DFT results

Q: What does GGA-PBEsol give for Au2CdGeSe2S2 in No. 1?
A: The heat of formation is -0.2 eV/atom.

Task: estimate the SevenNet-l3i5 (machine-learned potential) result for GeTiO4 in No. 20.
Answer: heat of formation -2.3 eV/atom

Q: What does WC give for Cs2LiYI6 in No. 225?
A: The heat of formation is -1.8 eV/atom.

Q: What does DFT-LDA give for Ti2CuZn in No. 139 (remark: doubtful: it includes the strain energy of another functional's geometry)?
A: The heat of formation is -0.1 eV/atom.

Task: estimate the r2SCAN meta-GGA result for Na4ZnP2 in R-3m.
Answer: heat of formation -0.5 eV/atom

Task: estimate the GGA-PBEsol result for InBi in P63mc.
Answer: heat of formation 0.1 eV/atom

Task: estimate the vdW-DF2 result for Sr8BaLaZn2 in No. 139.
Answer: heat of formation -0.1 eV/atom

Q: What does SCAN+rVV10 give for Sc2ZrGaC in No. 123?
A: The heat of formation is -0.8 eV/atom.

Q: What does HSE06 hybrid DFT give for BeCdSi2P4 in I-4?
A: The heat of formation is -0.3 eV/atom.

Q: What does GGA-PBEsol give for RbCaSbI6 in No. 149?
A: The heat of formation is -1.2 eV/atom.

Q: What does r²SCAN+D3(BJ) give for YRhCuZn in F-43m?
A: The heat of formation is -0.4 eV/atom.

Q: What does PET-OMAD-S (machine-learned potential) give for KNaIn2IBr3 in No. 6?
A: The heat of formation is -1.1 eV/atom.